Computed values

MgCd2S3 (Cm), neutral S vacancy (site 2 of 6), 36-atom cell
functional: DD-RSH-CAM
calculated widest DOS gap near the Fermi level E$_F$: 3.437 eV
calculated E$_{LUMO}$ − E$_{HOMO}$: 3.437 eV

beta-Si$_3$N$_4$, Zn$_\text{Si}$ defect, 1 out of 12
functional: DFT-HSE06
calculated widest DOS gap near the Fermi level E$_F$: 3.978 eV
calculated E$_{LUMO}$ − E$_{HOMO}$: 0.093 eV
net μ$_{spin}$ per cell: 1.998 Bohr magnetons
highest spin magnetic moment among all atomic sites: 0.510 Bohr magnetons
experimental value: undoped Si3N4 (amorphous): band gap = 5.0 eV (approximate value)

CsRbNa$_2$Se$_2$ (P4mm)
functional: DFT-HSE06
calculated widest DOS gap near the Fermi level E$_F$: 2.903 eV
calculated E$_{LUMO}$ − E$_{HOMO}$: 2.903 eV

β-NiC$_2$O$_4$, neutral V$_\text{O}$ defect (2-fold site), calculated in a cell of 28 atoms
functional: DFT-HSE06
remark: not the ground state
calculated widest DOS gap near the Fermi level E$_F$: 3.462 eV
calculated E$_{LUMO}$ − E$_{HOMO}$: 3.462 eV
net μ$_{spin}$ per cell: 8 Bohr magnetons
highest spin magnetic moment among all atomic sites: 1.762 Bohr magnetons

double perovskite LiLa$_2$SbO$_6$, neutral V$_\text{Li}$ defect, calculated in a cell of 40 atoms
functional: DFT-HSE06
calculated widest DOS gap near the Fermi level E$_F$: 5.655 eV
calculated E$_{LUMO}$ − E$_{HOMO}$: 0.112 eV
net μ$_{spin}$ per cell: 1 Bohr magnetons
highest spin magnetic moment among all atomic sites: 0.207 Bohr magnetons

cubic CaSiO3 perovskite (Pm-3m), Y substituting for Ca, 25% Y
functional: DFT (LDA)
remark: doubtful: the cell's symmetry or starting geometry may have kept it from a lower structure
calculated widest DOS gap near the Fermi level E$_F$: 4.243 eV

H6CoN2Cl2 (Imma)
functional: LC-ωPBE
calculated widest DOS gap near the Fermi level E$_F$: 8.275 eV
calculated E$_{LUMO}$ − E$_{HOMO}$: 8.275 eV
highest spin magnetic moment among all atomic sites: 0.921 Bohr magnetons

ZnWO$_4$ (P2/c), Re$_\text{Zn}$ defect, 1 out of 4
functional: DFT-HSE06
calculated widest DOS gap near the Fermi level E$_F$: 2.010 eV
calculated E$_{LUMO}$ − E$_{HOMO}$: 0.467 eV
net μ$_{spin}$ per cell: 1 Bohr magnetons
highest spin magnetic moment among all atomic sites: 1.770 Bohr magnetons

wurtz-stannite Ag$_2$CdSnS$_4$, Ta$_\text{Sn}$ defect, 1 out of 4
functional: DFT-HSE06
calculated widest DOS gap near the Fermi level E$_F$: 1.697 eV
calculated E$_{LUMO}$ − E$_{HOMO}$: 0.000 eV

antifluorite Ca$_2$Sn, As$_\text{Sn}$ defect, 1 out of 8
functional: WC
remark: doubtful: the moment doesn't fit the electron count, so bands are partly filled on this k-mesh
calculated widest DOS gap near the Fermi level E$_F$: 0.475 eV
calculated E$_{LUMO}$ − E$_{HOMO}$: 0.000 eV
experimental value: undoped Ca2Sn (PbCl2 type, Pnma): band gap = 0.9 eV

Na$_3$MgHP$_2$O$_8$ (P$\bar{1}$), Ge$_\text{P}$ defect, 1 out of 6
functional: HSEsol
calculated widest DOS gap near the Fermi level E$_F$: 4.379 eV
calculated E$_{LUMO}$ − E$_{HOMO}$: 2.043 eV
net μ$_{spin}$ per cell: 1 Bohr magnetons
highest spin magnetic moment among all atomic sites: 0.640 Bohr magnetons

rock salt PbTe, Ru$_\text{Pb}$ defect, 1 out of 16
functional: PBE0
calculated widest DOS gap near the Fermi level E$_F$: 1.738 eV
calculated E$_{LUMO}$ − E$_{HOMO}$: 1.738 eV
experimental value: undoped PbTe (rock salt, Fm-3m): band gap = 0.31 eV (300 K)